We ran PBE+D3(BJ) on ordered Hf0.5Zr0.5O2 (C2/m) and found that its me* is 1.17 m_0.

When a (110) slab of tantalum phosphide (I41md) (5.9 Å thick layer) is calculated with WC (remark: doubtful: it includes the strain energy of another functional's geometry), the surface formation energy is 2.61 J/m².

When IrPt3 (Pm-3m) is calculated with PET-OMat-S (machine-learned potential), the atomic volume is 15.4 Å3/atom.

We ran GGA-PBEsol on Ge_As (next to 1 Al and 3 Ga) in Ga2AlSbAs2 (Cm) (12.5% Ge-doped) and found that its theoretical E_LUMO − E_HOMO is 0.000 eV.

When Ga2Al3As3Sb2 (P1) is calculated with GGA-PBE, the length of lattice vector a is 4.206 Å, the unit cell dimension b is 5.913 Å and the c lattice constant is 11.13 Å.

When a 2D slab of 2H-tungsten ditelluride (layer count 2) is calculated with LDA, the IP is 4.84 eV.

When a 2D slab of lead sulfide is calculated with revTPSS, the hole effective mass (harmonic mean over directions) is 0.175 m_0.

We ran PBE+D3(BJ) on Sb_Ga^× (next to 2 P and 2 Sb) in InGa2PSb2 (Imm2) (30-atom host supercell, chemical potentials taken from the elemental phases) (remark: doubtful: it includes the strain energy of another functional's geometry) and found that its E_form is 1.23 eV.